| compound | space group | case | theory | remark | result |
|---|---|---|---|---|---|
| Sr₂CeO₄ | Pbam | 300 K | r2SCAN meta-GGA | - | phonon frequency below which 50% of the heat is carried for a grain size of 100 nm 83 cm-1; phonon frequency below which 90% of the heat is carried for a grain size of 100 nm 199 cm-1 |
| BaMg₅Sb₄ | P3̄m1 | - | r²SCAN+rVV10 and r²SCAN | - | conduction-band Fröhlich electron–phonon coupling constant 0.794; stabilisation energy of the electron polaron 18 meV; electron polaron effective mass 0.37 m₀; hole Fröhlich parameter αh 0.763; polaronic binding energy of a hole 17 meV; effective mass of the hole polaron 0.29 m₀ |
| La₃Cu₃Sb₄ | I4̄3d | - | r2SCAN meta-GGA | - | average static dielectric constant 27.4; average polar phonon energy 17 meV; ⟨ħω_ph⟩ 15 meV |
| TlSbF₄ | P2₁/c | - | r2SCAN meta-GGA | - | wavenumber of the most intense Raman band 518 cm-1; area % of the strongest Raman peak 27; Raman efficiency dS/dΩ of the most intense line 98 ×10⁻⁹ per cm per sr; Raman efficiency summed over all modes 360 ×10⁻⁹ per cm per sr; mean optical dielectric constant 3.05 |
| ScNbIr2Bi2 | Pmn21 | at 300 K | r2SCAN meta-GGA | - | median MFP of heat-carrying phonons 72 nm; median group velocity of heat-carrying phonons 2.1 km/s; median lifetime of heat-carrying phonons 34 ps |
| Na₂S₅ | Pnma | conduction electrons | r²SCAN+SOC | - | Seebeck coefficient S at T = 900 K and doping concentration 1e+18 cm⁻³ -770 uV/K; Seebeck coefficient S at T = 900 K and doping concentration 1e+19 cm⁻³ -572 uV/K; Seebeck coefficient S at T = 900 K and doping concentration 1e+20 cm⁻³ -374 uV/K; Seebeck coefficient S at T = 900 K and doping concentration 1e+21 cm⁻³ -176 uV/K |
| K₂Au₂P₂Se₆ | C2/m | p-type carriers | r²SCAN+SOC | The undoped crystal's own electrons and holes change the coefficient by 10 μV/K or more up to 10¹⁸ per cm³ at 900 K, and the second set's often at heavier doping and lower temperature too. Those values hang on the gap, and on giving electrons and holes the same relaxation time. r2SCAN usually makes a gap too narrow. HSE06 gives these bands a gap of 1.74 eV | Seebeck coefficient S at T = 900 K and doping concentration 1e+18 cm⁻³ 682 uV/K; Seebeck coefficient S at T = 900 K and doping concentration 1e+19 cm⁻³ 503 uV/K; Seebeck coefficient S at T = 900 K and doping concentration 1e+20 cm⁻³ 306 uV/K; Seebeck coefficient S at T = 900 K and doping concentration 1e+21 cm⁻³ 118 uV/K |
| orthorhombic PdS₂ | - | p-type carriers | HSE06+SOC | - | maximum PF/τ at room temperature 6.3 ×10¹⁰ W/(m K² s); maximum PF/τ at 600 K 16 ×10¹⁰ W/(m K² s); maximum PF/τ at 900 K 27 ×10¹⁰ W/(m K² s) |